r2SCAN+rVV10 predicts that stannous oxide (space group Pmn21) ((010)-plane biaxial strain: -3%) has a CBM effective mass of 0.31 mₑ.
GGA-PBEsol predicts that Bi3AlO6 (space group R3) (remark: doubtful) has a CBM effective mass of 1.42 mₑ.
r²SCAN gives Ba2 La1 O6 Ta1 (space group Pmm2) (at 2 GPa) (remark: doubtful: two programs disagree under PBEsol) a CBM effective mass of 1.91 mₑ.
GGA-PBEsol gives B1 N2 Sc1 (space group P3m1) (remark: doubtful) a CBM effective mass of 0.92 mₑ.